Calculated properties

At the r2SCAN+rVV10 level, the reaction O-SiH3* + NH3 → O-SiH2(NH2)* + H2 (co-reactant's ligand exchange; following O-H* + SiH3(NiPr2) → O-SiH3* + HNiPr2; the grafted Si is bonded to one O of the surface) on α-cristobalite SiO2(101) with 4.9 single silanols per nm² (1.63 nm² cell) shows a Bader charge of the reacting O atom at the transition state of -1.50 e, a Bader charge of the reacting Si atom at the transition state of 3.02 e and a Bader charge of the reacting N atom at the transition state of -1.42 e. According to DFT-r2SCAN, an O atom (bonded to 1 In and 2 Ga; 3.51 Å from the defect) at interstitial H (charge -1; as H on metal; nearest metals Zn at 1.7 Å, In at 2.1 Å, Zn at 2.9 Å, In at 2.9 Å and Ga at 3.3 Å) in low-density amorphous InGaZnO$_{4}$ (4.75 g/cm³) (remark: not checked against measurements; a learned potential made the glass; usually not the lowest form at this charge; without the cell's charged background, about 0.2 eV higher per unit of positive charge; with the core hole its sign may differ) has an O 1s BE shift (initial state only) vs. mean O BE of the defect-free film of 0.12 eV and an initial-state chemical shift of the O 1s XPS binding energy from the same atom's defect-free value of -0.03 eV. According to r2SCAN-D4//ωB97X-D3(BJ), gaseous WMe3⁺ (triplet, cation of: trimethyltungsten) (remark: the singlet is spin-contaminated, so the true gap may differ much; a ground state's spin is unsure) has a singlet–triplet splitting ΔE$_{ST}$ (singlet minus triplet, no ZPE) of 0.10 eV. According to RPBE, a Ge dangling bond (backed by two Ge and one O) near the interface of Al2O3 on Ge(001) (0.3 Å into the Ge from interface 2, the lower (001) face of Ge against Al2O3, total charge 0, reaction: Ge• + HF → Ge-F + H) (remark: one path at one site in one model; the released atom ends up bonded, not free; not checked against measurements) has a final-state energy, E$_{FS}$, with the bare neutral dangling bond and HF in the gas phase as the energy zero of 0.48 eV and an energy of the separated products relative to the separated reactants of 2.32 eV. At the r2SCAN ΔSCF level, a P–P defect pair ($\mathrm{P_{Si}}$–$\mathrm{P_{Si}}$) in β-trisilicon tetranitride (charge 0, atom: P with 4 N at 1.54 to 1.70 Å, part of the defect) (remark: such values missed their lab check, which had only other elements) shows a P 2p core-level shift with respect to P_Si in the +1 charge state of -1.48 eV, an initial-state P 2p binding-energy shift with respect to the P_Si defect with charge +1 of -1.52 eV and a final-state component of the P 2p CLS (vs. P_Si with q = +1) of 0.04 eV. According to harmonic transition-state theory on r2SCAN+rVV10//rev-vdW-DF2, *OC(O)CFO → *OC(O)CO + *F over Cu(111) (remark: the same calculation in rev-vdW-DF2 missed its lab check on barriers) has a log10 k$_{fwd}$ (s⁻¹) at 200 °C of 3.5, a log10 k$_{fwd}$ (s⁻¹) at 300 °C of 5.1, a log10 k$_{fwd}$ (s⁻¹) at 400 °C of 6.3 and a log10 k$_{b}$ (s⁻¹ per site, unit coverages) at 300 °C of 6.4. At the r2SCAN+rVV10 level, the reaction MoO2Cl2 → MoO2Cl* + Cl* at a full inhibitor layer of ethanethiol (bound by EtSH → C2H5S* + ½ H2; 5.0 per nm²) on bare TiN(100) slab (lateral cell area: 1.78 nm²) (remark: not checked against measurements; from a constrained structure, not a true saddle) shows an E$_{TS}$ relative to the separated reactants of -1.96 eV and a ΔE$_{TS}$ = E$_{TS}$(with inhibitor) − E$_{TS}$(without inhibitor), best site on each surface of 1.99 eV. At the r2SCAN+rVV10 level, the band of the bend of OH bonded to three Al (the higher in wavenumber of 2 such; 7 modes per cell) on hydroxylated α-Al$_{2}$O$_{3}$(0001) surface with 5.1 terminal and 5.1 bridging OH groups per nm² (lateral cell size 1.4 nm²) (remark: such values missed their lab check in r2SCAN+rVV10) shows a harmonic wave number of the lowest-energy mode in the band of 1072 cm⁻¹ and a max. harmonic freq. in the band of 1081 cm⁻¹. According to DFT-HSE06, a magnesium divacancy ($\mathrm{V_{Mg}}$–$\mathrm{V_{Mg}}$) in magnesia in Fm$\bar{3}$m (most favourable atomic arrangement for each defect charge) (remark: the supercell may bias an open shell's anisotropy; not checked against measurements) has a change in defect formation energy at -1.5% volumetric strain under hydrostatic deformation, charge state -2, Fermi level at the VBM of 103 meV, a change in defect formation energy at +1.5% volumetric strain under hydrostatic deformation, charge state -2, Fermi level at the VBM of -114 meV, a strain-induced change in formation energy of the defect in charge state -2 with the Fermi level at the valence band maximum, most favourable orientation, (001) biaxial strain of -2% of 24 meV, a strain-induced change in formation energy of the defect in charge state -2 with the Fermi level at the valence band maximum, most favourable orientation, (001) biaxial strain of +2% of -322 meV, an E$_{form}$(ε = -1%) − E$_{form}$(ε = 0), uniaxial σ ∥ [110], q = -2, E$_{F}$ = E$_{V}$, lowest-energy orientation of -74 meV and an E$_{form}$(ε = +1%) − E$_{form}$(ε = 0), uniaxial σ ∥ [110], q = -2, E$_{F}$ = E$_{V}$, lowest-energy orientation of -182 meV. According to DFT-r2SCAN, a near-interfacial C atom occupying one Si site in a stack of SiO$_{2}$ on the polar planes of 4H-SiC (in the 4H-SiC, 0.8 Å away from interface 1 with SiO$_{2}$, Si face (0001)) (remark: one site in one model; the same calculation in HSE06 missed its lab check) has a 0/-2 trap level above the valence band edge of 4H-SiC of 2.49 eV. At the harmonic transition-state theory on RPBE//rev-vdW-DF2 level, CH$_{2}$CHCCH* → CH$_{2}$CHCC* + H* on Al/Co-terminated CoAl(110) shows a log10 k$_{fwd}$ (s⁻¹) at 200 °C of 5.5, a log10 k$_{fwd}$ (s⁻¹) at 300 °C of 7.0, a log10 k$_{fwd}$ (s⁻¹) at 400 °C of 8.1, a log10 k$_{b}$ (s⁻¹ per site, unit coverages) at 300 °C of 5.0 and a base-10 logarithm of the reactive sticking coefficient at 300 °C of 0.0. According to RPBE ΔSCF on r2SCAN+rVV10 geometries, a Br atom (bonded to Si; one of 4 alike) of gaseous silicon tetrabromide (SiBr4) (free molecule) has an E$_{B}$(Br 3d5/2) (E$_{vac}$ = 0, calibrated to one experimental line) of 76.44 eV and a Br 3d5/2 XPS chemical shift referenced to the Br atom bonded to H in the free HBr molecule of -0.92 eV. According to ωB97M-V//ωB97X-D3(BJ), H⁻ formation from gas-phase GeH(CF$_{3}$)⁻ by neutral loss of Ge(CF$_{3}$) (remark: not checked against measurements) has a dissociation energy at 0 K of 3.82 eV. At the harmonic transition-state theory on r2SCAN+rVV10//rev-vdW-DF2 level, the surface reaction SiI$_{3}$(ads) → SiI$_{2}$(ads) + I(ads) on ScSi(010) with mixed Sc/Si termination (c < a < b) (remark: the same calculation in rev-vdW-DF2 missed its lab check on barriers; the program warned about an electronic state; the saddle is mainly another motion than the bond's breaking; a reactant or product has no intact minimum; further bonds break past the saddle) shows a log10 k$_{fwd}$ (s⁻¹) at 200 °C of 9.8, a log10 k$_{fwd}$ (s⁻¹) at 300 °C of 10.3 and a log10 k$_{fwd}$ (s⁻¹) at 400 °C of 10.6. At the DFT-r2SCAN level, beta′-ZnAg (remark: not checked against measurements) shows an Ag s contribution to the projected density of states at the Fermi level of 20 %, an Ag p-orbital share of the PDOS at E$_{F}$ of 23 %, a PDOS_Ag-d(E$_{F}$)/ΣPDOS(E$_{F}$) of 9 %, a Zn s contribution to the projected density of states at the Fermi level of 18 %, a Zn p-orbital share of the PDOS at E$_{F}$ of 28 % and a PDOS_Zn-d(E$_{F}$)/ΣPDOS(E$_{F}$) of 1 %. At the DFT (LDA) level, P42/nmc-phase ZrO$_{2}$ with 12.5% Ce on the cation sublattice, dopants filling neighbouring cation planes one by one, the planes normal to the c axis of the polar phase (fully relaxed Zr$_{28}$Ce$_{4}$O$_{64}$ supercell) shows a minimum pseudocubic lattice parameter of 5.075 Å, an intermediate axis length of the pseudocubic unit cell of 5.082 Å and a longest pseudocubic axis of 5.138 Å. At the rev-vdW-DF2 level, C2H5 adsorbed on Co/Si-terminated CoSi(100) precovered with 15.4 Si per nm² (1.17 nm² cell) (remark: the surface itself rearranges; the layer rearranges into a higher form than its reference, and a lower one may exist) shows a total net Bader charge summed over the adsorbate atoms of -0.61 e, a ΔΦ (after minus before adsorption) of -0.31 eV and a maximum harmonic vibrational wavenumber of the adsorbate of 2997 cm⁻¹. According to PBEsol on rescaled r2SCAN geometries, a free-standing 1.78 nm thick (11-20) film of osmium in P6$_{3}$/mmc (13-layer slab) (remark: the relaxation wasn't fully converged; functionals differ widely on its moments) has an electronic density of states at the Fermi energy, N(E$_{F}$) of 0.928 states/(eV atom). According to CCSD(T)//ωB97X-D3(BJ), the gas-phase dissociative ionization e⁻ + RhF2(NH2) → RhF(NH2)⁺ + F + 2 e⁻ (remark: not checked against measurements; a ground state's spin is unsure) has a thermodynamic energy threshold E$_{thr}$ at 0 K of 12.60 eV. According to PBEsol ΔSCF on r2SCAN+rVV10 geometries, a C atom (bonded to 3 H and N; one of 2 alike) of intact adsorbed HNMe2 on clean (110) surface of RuAl (θ = 1.00 nm⁻²) (remark: not checked against measurements) has a core-level C 1s binding-energy shift (relative to C bonded to 3 H and N in gaseous HNMe2, after adding the adsorbate-free surface's work function) of -0.87 eV. At the r2SCAN-D4//ωB97X-D3(BJ) level, the gas-phase dissociative electron attachment e⁻ + Mo(NtBu)H → MoH⁻ + NtBu (remark: not checked against measurements; a ground state's spin is unsure) shows a thermodynamic energy threshold E$_{thr}$ at 0 K of 3.58 eV. At the PBE0-D3(BJ) level, the gas-phase reaction ZnMe(OSiH3) → Zn(OSiH3) + Me shows a Zn-C bond length to the leaving ligand in the reactant of 1.900 Å, a total Wiberg-Mayer bond index to the leaving ligand of 0.70, a relaxed force constant (1/compliance constant) of the scissile bond of 249 N/m, a Bader charge of the leaving ligand in the reactant of -0.32 e and a D$_{e}$ to unrelaxed fragments of 360 kJ mol⁻¹. According to ωB97M-V/C-PCM//B3LYP-D4 with no outer waters, [Cu(H$_{2}$O)$_{4}$]⁺(aq) + C$_{2}$F$_{3}$O$_{2}$⁻(aq) ⇌ [Cu(C$_{2}$F$_{3}$O$_{2}$)(H$_{2}$O)$_{3}$](aq) + H$_{2}$O (ligand, in any protonation state: trifluoroacetate) (remark: the same calculation in ωB97M-V/SMD missed its lab check) has a binding constant expressed as log10 K at 25 °C of 2.7. At the r2SCAN+rVV10 level, an F atom (bonded to Si of the surface) of adsorbed atomic F on Si-terminated bare CoSi$_{2}$(111) surface (outermost trilayer Si-Co-Si) (θ = 0.91 nm⁻²) shows an adsorbate–substrate bond distance d(F–Si) of 1.61 Å and a vertical offset Δz from the highest non-H atom of the pre-adsorption surface of 1.5 Å.